## MgCr2S4 (Fd-3m), (100) surface
DFT (r2SCAN) results
remark: may be polar
surface energy per unit area: 0.93 J m-2

## cubic Zn4MoHf(110) surface (F-43m)
DFT (r2SCAN) results
surface energy per unit area: 1.97 J m-2

## tetragonal NiLaGeH(102) surface (P4/nmm), spin-unpolarized
DFT (r2SCAN) results
surface energy per unit area: 1.04 J m-2

## trigonal NiCuSe2 (P3m1)
DFT (r2SCAN) results
heat of formation: -0.20 eV/atom

## K3SbS3 (P213), (100) surface
r2SCAN+rVV10 results
remark: about 0.7 eV more on a face of like energy
E_vac − E_CBM (semilocal DFT): 1.34 eV
semilocal ionization energy: 4.35 eV

## RbNa2CrO4 (I-42m)
r2SCAN+U results
rigidity modulus: 21 GPa
E-modulus: 56 GPa

## rhombohedral Sr4BaO5 (R-3m)
r2SCAN+rVV10 results
mass per unit volume: 5.32 g/cm3
formation energy ΔEcp relative to the most competing phases: 14 meV atom⁻¹
cohesive energy per atom: 5.41 eV/atom

## tetragonal Bi4InPd15 (P4/mmm), H interstitial
DFT (r2SCAN) results
H–host binding energy for a single guest atom: -0.02 eV
effective volume of one added hydrogen atom: 1.9 Å3
net cell magnetic moment change ΔM for one added H atom: 0.00 Bohr magnetons

## L12 Al3Hf (Pm-3m)
DFT (r2SCAN) results
rigidity modulus: 71 GPa
E-modulus: 177 GPa

## orthorhombic PdHg4Cu8Ge3Te8S8 (Imm2)
DFT (r2SCAN) results
net magnetization: 0.00 Bohr magnetons per atom

## trigonal Cd4MgS5 (P3m1)
DFT (r2SCAN) results
incompressibility: 60 GPa

## Zn2V2O7 (P-1)
DFT (r2SCAN) results
net magnetization: 0.00 Bohr magnetons per atom